harmonic transition-state theory on r2SCAN+rVV10//rev-vdW-DF2 predicts that the reaction Ru(EtCp)(dmpd)* → Ru(CH3C(CH)CHC(CH2)CH3)(EtCp)* + H* on Ru(0001) precovered with 0.6 (EtCp) per nm² (1.59 nm² cell, dmpd: 2,4-dimethylpentadienyl) (remark: the same calculation in rev-vdW-DF2 missed its lab check on clean surfaces' barriers; any barrier to entering the layer is left out; may be too fast, as any rise to the separated fragments isn't counted) has a log10 γ (reaction probability per gas-phase collision with the surface, no blocking by the layer, 300 °C) of 0.0.

harmonic transition-state theory on rev-vdW-DF2 predicts that the dissociation of adsorbed MoCl₄ into adsorbed MoCl₃ and Cl on O-precovered Mo(110) (6.2 O atoms per nm²) (lateral cell area: 1.12 nm²) (remark: this method missed its lab check on clean surfaces' barriers; the layer rearranges into a higher form than its reference, and a lower one may exist; may be too fast, as any rise to the separated fragments isn't counted) has a log10 γ (reaction probability per gas-phase collision with the surface, no blocking by the layer, 300 °C) of 0.0.

harmonic transition-state theory on rev-vdW-DF2 gives the elementary step C₂H₂_ad → 2 CH_ad on Rh(111) with an O precoverage of 11.9 × 10¹⁴ atoms/cm² (lateral cell area: 1.01 nm²) (remark: this method missed its lab check on clean surfaces' barriers; the layer rearranges into a higher form than its reference, and a lower one may exist; any barrier to entering the layer is left out) a log10 γ (reaction probability per gas-phase collision with the surface, no blocking by the layer, 300 °C) of -3.2.